First-principles data

* R-3m LaSb5O12(10-14) on F-43m InP(110): r2SCAN+rVV10 work of separation 0.978 J m-2, shortest nearest-neighbour distance across the interface 1.63 Å, interfacial dipole -0.219 eV
* β-Al0.25In0.25Ga1.5O3/β-Al0.75In0.5Ga0.75O3 on β-Al0.25In0.25Ga1.5O3(001): a dielectric-dependent hybrid+SOC conduction band discontinuity ΔEc (positive if higher in β-Al0.75In0.5Ga0.75O3) 0.0814 eV, calculated band gap Eg of β-Al0.25In0.25Ga1.5O3 4.93 eV, calculated band gap Eg of β-Al0.75In0.5Ga0.75O3 4.96 eV
* vertical lead iodide/tungsten diselenide heterostructure of monolayers: r2SCAN+rVV10 with HSE06 band edges (remark: this method failed a lab check: barrier for holes) valence band discontinuity ΔEv (positive if higher in WSe2) 1.56 eV
* bismuth oxytelluride (112)/silicon(111) stack, lattice match 2: r2SCAN+rVV10 shortest nearest-neighbour distance across the interface 1.64 Å
* Nb3Te4(11-20)/InSiTe3(0001) stack: r2SCAN+rVV10 (remark: this method failed a lab check: work of separation) work of separation 0.232 J m-2
* Ga4GeSb2Se [I-42m, no. 121]: r2SCAN+rVV10 volume per atom 26.0 Å³ per atom
* PdCoO2(01-12)/scandium chloride (0001) stack: r2SCAN+rVV10 (remark: this method failed a lab check: work of separation) work of separation 0.362 J m-2
* Ca3SiO(110) covered by yttrium oxyfluoride (01-12), lattice match 2: r2SCAN+rVV10 with HSE06 band edges valence band discontinuity ΔEv (positive if higher in YOF) -5.20 eV, conduction band discontinuity ΔEc (positive if higher in YOF) 0.910 eV
* Ba2OTe(001) covered by triclinic HZO(001) [baddeleyite (001)]: r2SCAN+rVV10 with HSE06 band edges valence band discontinuity ΔEv (positive if higher in HfZrO4) -2.64 eV, conduction band discontinuity ΔEc (positive if higher in HfZrO4) 0.312 eV
* P41212 Ti5Si4(001) on I4/mmm Ca4As2O(001): r2SCAN+rVV10 (remark: this method failed a lab check: work of separation) work of separation 1.83 J m-2
* zinc rhodium oxide (110)/barium stannate (110) stack, lattice match 2: r2SCAN+rVV10 work of separation 3.06 J m-2, shortest nearest-neighbour distance across the interface 1.89 Å, interfacial dipole 0.874 eV
* rhombohedral indium monoselenide (0001)/barium zinc oxysulfide (011) stack: r2SCAN+rVV10 work of separation 0.331 J m-2, shortest nearest-neighbour distance across the interface 3.45 Å, interfacial dipole 0.174 eV
* cuprous oxide (110) covered by praseodymium oxybromide (001): r2SCAN+rVV10 with HSE06 band edges (remark: 4f levels left out) valence band discontinuity ΔEv (positive if higher in PrOBr) -3.55 eV, conduction band discontinuity ΔEc (positive if higher in PrOBr) -0.123 eV
* Sb in the Cu matrix: r²SCAN change in stacking fault energy per unit solute concentration -7.46 mJ/m² per at.%, stacking-fault formation energy per unit area in the pure metal 51.1 mJ/m², lattice volume expansion per solute atom 11.6 Å^3
* rhodium(111)/scandium dodecaboride (111) stack: r2SCAN+rVV10 work of separation 5.82 J m-2, shortest nearest-neighbour distance across the interface 2.16 Å, ΔΦ (Rh relative to ScB12) -0.781 eV
* Rh(111) on BaO-ended BaTiO3(001) (cubic perovskite structure): r2SCAN+rVV10 metal–substrate distance 3.15 Å
* P-3m1 Ta2C(0001) on P63/mmc WS2(0001): r2SCAN+rVV10 (remark: this method failed a lab check: work of separation) work of separation 2.18 J m-2
* Cd2Sn2Sb3N(110) surface [C2, no. 5]: r²SCAN surface formation energy 0.40 J m-2
* nickel monosilicide (001)/aluminum antimonide (110) stack: r2SCAN+rVV10 shortest nearest-neighbour distance across the interface 2.30 Å, interfacial dipole 0.237 eV
* P-3m1 HfSe2(0001) on P4mm PbTiO3(100): r2SCAN+rVV10 work of separation 0.372 J m-2, shortest nearest-neighbour distance across the interface 3.03 Å, interfacial dipole -0.0394 eV
* tellurium(10-10) covered by potassium azide (100): r2SCAN+rVV10 with HSE06 band edges valence band discontinuity ΔEv (positive if higher in KN3) -1.67 eV, conduction band discontinuity ΔEc (positive if higher in KN3) 3.44 eV
* gold(110)/bismuth sulfide (100) stack: r2SCAN+rVV10 (remark: this method failed a lab check: work of separation) work of separation 0.781 J m-2
* ScPdSb(110)/barium zinc oxysulfide (110) stack: r2SCAN+rVV10 work of separation 1.43 J m-2, shortest nearest-neighbour distance across the interface 1.94 Å, interfacial dipole 0.278 eV
* iridium triphosphide (100)/barium stannate (100) stack: r2SCAN+rVV10 work of separation 1.59 J m-2, shortest nearest-neighbour distance across the interface 1.62 Å, interfacial dipole 1.38 eV
* beryllium aluminate (101) covered by zinc oxide (11-20): r2SCAN+rVV10 with HSE06 band edges valence band discontinuity ΔEv (positive if higher in ZnO) 1.50 eV, conduction band discontinuity ΔEc (positive if higher in ZnO) -4.38 eV
* R-3m MgCN2(11-20) on P63mc CdSe(11-20): r2SCAN+rVV10 work of separation 0.658 J m-2, shortest nearest-neighbour distance across the interface 2.35 Å, interfacial dipole -0.661 eV
* Ca3AsN(100)/germanium(110) stack: r2SCAN+rVV10 work of separation 1.41 J m-2, shortest nearest-neighbour distance across the interface 1.86 Å, interfacial dipole -2.54 eV
* barium metasilicate (001)/hafnium disulfide (0001) stack: r2SCAN+rVV10 work of separation 0.294 J m-2, shortest nearest-neighbour distance across the interface 3.00 Å, interfacial dipole -0.307 eV
* BaPd(010)/InGaAs2(100) [zincblende (110)] stack: r2SCAN+rVV10 (remark: this method failed a lab check: work of separation) work of separation 1.03 J m-2
* ZrNbTe4 [C2/m, no. 12]: r2SCAN+rVV10 volume per atom 28.9 Å³ per atom
* BaAg5(0001)/Ni3Sn4(001) stack, lattice match 2: r2SCAN+rVV10 work of separation 1.77 J m-2, shortest nearest-neighbour distance across the interface 2.58 Å, ΔΦ (BaAg5 relative to Ni3Sn4) -0.384 eV
* germanium/Si0.28125Ge0.71875 interface, coherently strained to (110)-oriented Si0.125Ge0.875: HSE06+SOC conduction band discontinuity ΔEc (positive if higher in Si0.28125Ge0.71875) 0.0222 eV, valence band discontinuity ΔEv (positive if higher in Ge) 0.238 eV, calculated band gap Eg of Ge 0.676 eV, calculated band gap Eg of Si0.28125Ge0.71875 0.936 eV